First-principles data

formula & case & method & remark & electronic energy of the product complex relative to the separated reactants [kJ/mol] \\
\hline
cleavage of the Si–N bond of the silicon nitride cluster model Si(NH2)2F-NHSiH3 by HF in aqueous solution & 1 further explicit water, etchant at 1 mol/L, associative path & ωB97M-V/SMD//B3LYP-D4 & this method missed its lab check & -143.0 \\